Simulation summary

At the r2SCAN+rVV10 level, tetragonal Na4VS4 (I-42m, No. 121) shows an average volume per atom of 25.7 A^3/atom.

According to r²SCAN, trigonal Li13Sn5 (P-3m1, No. 164) has a density of states at the Fermi energy of 0.17 per eV per atom.

According to HSE, rhombohedral NiMnF6 (R-3, No. 148) has a theoretical energy gap of 3.68 eV.

At the r²SCAN level, orthorhombic SrNbO3 (Imma, No. 74) shows an average QTAIM charge of Sr of 1.63 e, an average QTAIM charge of Nb of 2.48 e and an average QTAIM charge of O of -1.37 e.

At the r²SCAN level, cubic Y3CBi (Pm-3m, No. 221) shows a ħω_p (intraband, unscreened) of 4.60 eV, an energy of the lowest plasmon mode of 14.67 eV, a plasmonic figure of merit −ε′/ε″ at 633 nm of 0.12, a solar absorptance at zero transmittance of 51 %, a daylight transmittance of a 10 nm film of 53 % and a mean imaginary part of the interband dielectric function from 800 to 2500 nm of 17.

At the r²SCAN level, orthorhombic Nb12VSn3 (Pmmm, No. 47) shows a vanadium site moment of 0.86 μB.

At the r2SCAN+U shifted to the HSE06 gap level, triclinic CaNi2(P2O7)2 (P1, No. 1) shows a refractive index n at 36° from [010] (λ = 589 nm) of 1.16, a 589 nm refractive index along an indicatrix axis inclined at 34° to a of 1.77 and a refractive index at 589 nm at 42° to the c axis of 1.99.

At the r2SCAN+rVV10 level, monoclinic La6Sb2TeSe3 (C2/m, No. 12) shows a La 5d orbital occupancy per atom of 2.1, a La 4f orbital occupancy per atom of 0.2, a lanthanum 4f band centre (filled states only, Fermi level at zero) of -2.12 eV, a Sb 5s orbital occupancy per atom of 1.5, an antimony 5s band centre (filled states only, Fermi level at zero) of -9.25 eV and a Sb 5p orbital occupancy per atom of 3.7.